Calculated properties

PBEsol run on Co₃Ga₂Ge₂(100) slab (space group Immm), 7.8 Å thick finished: near-Fermi-level density of states (DOS, window half-width ≈ 0.2 eV) = 0.764 states/eV per atom
WC run on Ca₂NiCu(11-20) slab (space group R3m), 4.0 Å thick finished: near-Fermi-level density of states (DOS, window half-width ≈ 0.2 eV) = 0.704 states/eV per atom
r2SCAN run on AgBC₄N₄ (space group P-43m), aluminum substitutional on carbon, substitution level 1/16 finished: cell spin magnetic moment = 1 μB, highest spin magnetic moment among all atomic sites = 0.306 μB
optPBE-vdW run on MnFeNi₆ (space group P4/mmm), neutral nickel vacancy (next to 2 Fe, 2 Mn and 8 Ni), simulation box of 32 atoms finished: near-Fermi-level density of states (DOS, window half-width ≈ 0.4 eV) = 0.907 states/eV per atom, spin polarization near the Fermi level = -15.40 %, cell spin magnetic moment = 37.45 μB, highest spin magnetic moment among all atomic sites = 3.294 μB
r2SCAN run on KMg₂Zn₂Bi₃ (space group R-3m) finished: calculated electronic band gap = 0.00 eV
r2SCAN run on Mg₄Zn₃ (space group R-3), neutral boron interstitial, simulation box of 28 atoms finished: near-Fermi-level density of states (DOS, window half-width ≈ 0.4 eV) = 0.298 states/eV per atom
PBEsol run on L12 Pt3Sn (space group Pm-3m), Cu substituting for Pt, 1 in 24 finished: near-Fermi-level density of states (DOS, window half-width ≈ 0.4 eV) = 0.291 states/eV per atom
HSE06 run on CsCl-type RhIn (space group Pm-3m), Zr substituting for In, 6.25% Zr finished: near-Fermi-level density of states (DOS, window half-width ≈ 0.4 eV) = 0.408 states/eV per atom